Simulation summary

Compound & Symmetry & System & Theory & Result \\
\hline
MgCd2S3 & I-4m2 & - & revPBE0 & calculated band gap 3.5 eV \\
VTiCN & R-3m, No. 166 & - & r²SCAN & volume 9 Å³/atom \\
Mn6GaSn2Si3 & Cmmm & at 16 GPa & GGA-PBEsol & net magnetic moment 0.4 μB/atom \\
ordered In0.5Al0.5N & P-4m2, No. 115 & - & PET-MAD-S 1.6 (machine-learned potential) & volume 13 Å³/atom \\